At the DFT-PBE level, MoCoSi in P$\bar{6}$2m, no. 189 (uniaxially strained by -0.75% along [11$\bar{2}$0]) shows an average Poisson strain of 0.241 %.

At the r2SCAN+D3(BJ) level, ordered HgCl$_{0.5}$I$_{0.5}$ in I4mm, no. 107 (uniaxially strained by +3% along [110]) shows an average Poisson strain of -0.159 %.

According to DFT-PBE, NaLiNb2O6 in R3 (-3% uniaxial strain along [0001]) has an average Poisson strain of 0.719 %.

According to DFT-PBEsol, YSc$_2$InN$_4$ in R$\bar{3}$m, no. 166 (uniaxially strained by -1.2% along [0001]) has an average Poisson strain of 0.256 %.

At the DFT-PBEsol level, ordered Hf$_{0.25}$Zr$_{0.75}$O$_2$ in P$\bar{4}$m2, no. 115 (uniaxially strained by -2% along [110]) shows an average Poisson strain of 0.458 %.

According to DFT-PBE, Ni$_3$Zn$_2$Al in P4/mmm, no. 123 (uniaxially strained by -1.2% along [110]) has an average Poisson strain of 0.535 %.

According to DFT-PBE, InGaAl2P4 in P-42m (-2.4% uniaxial strain along [001]) has an average Poisson strain of 0.794 %.

According to DFT-r2SCAN, ScInAlN3 in P3m1 (+0.75% uniaxial strain along [11-20]) has an average Poisson strain of -0.180 %.

At the DFT-r2SCAN level, Ru$_4$Pt$_2$NiAl$_7$ in P4mm, no. 99 (uniaxially strained by -1.2% along [110]) shows an average Poisson strain of 0.309 %.

According to DFT-r2SCAN, LaBiAl$_2$O$_6$ in I$\bar{4}$2m, no. 121 (uniaxially strained by -1.5% along [001]) has an average Poisson strain of 0.482 %.

According to DFT-PBE, delta-AuSn (uniaxially strained by +1% along [1$\bar{1}$00]) has an average Poisson strain of -0.455 %.

At the DFT-PBE level, TiO2 in P3121 (-1% uniaxial strain along [0001]) shows an average Poisson strain of 0.432 %.

According to DFT-PBEsol, stannite Cu$_2$CdSiTe$_4$ in I$\bar{4}$2m, no. 121 (uniaxially strained by +0.8% along [110]) (remark: doubtful) has an average Poisson strain of -0.275 %.

According to DFT-PBEsol, Ta6AsP5 in P-62m (+1% uniaxial strain along [0001]) has an average Poisson strain of -0.393 %.

According to DFT-PBEsol, ordered In$_{0.5}$Ga$_{0.5}$Sb in P3m1, no. 156 (uniaxially strained by -3% along [11$\bar{2}$0]) has an average Poisson strain of 0.754 %.

At the DFT-PBEsol level, ordered Hf$_{0.75}$Zr$_{0.25}$O$_2$ in I$\bar{4}$2m, no. 121 (uniaxially strained by -3% along [001]) shows an average Poisson strain of 0.360 %.

According to DFT-r2SCAN, Ga$_5$AlN$_6$ in R3, no. 146 (uniaxially strained by +1% along [0001]) has an average Poisson strain of -0.186 %.

According to DFT-PBE, delta-WN (uniaxially strained by +0.8% along [1$\bar{1}$00]) has an average Poisson strain of -0.202 %.

According to DFT-PBE, Ti3VO8 in P-4m2 (-1.5% uniaxial strain along [001]) has an average Poisson strain of 0.422 %.

At the DFT-PBE level, Pb$_4$SnSe$_5$ in I4/mmm, no. 139 (uniaxially strained by -1.6% along [001]) shows an average Poisson strain of 0.150 %.

According to DFT-PBEsol, AlGaO$_3$ in R3c, no. 161 (uniaxially strained by -0.5% along [0001]) (remark: doubtful) has an average Poisson strain of 0.105 %.

According to DFT-PBE, SnGeSeTe in R3m, no. 160 (uniaxially strained by +1% along [0001]) has an average Poisson strain of -0.201 %.

According to DFT-r2SCAN, In$_2$Ga$_4$As$_5$Sb in P3m1, no. 156 (uniaxially strained by -1% along [11$\bar{2}$0]) has an average Poisson strain of 0.236 %.

According to DFT-PBEsol, CdCuO$_2$ in P3m1, no. 156 (uniaxially strained by +1.6% along [0001]) has an average Poisson strain of -0.714 %.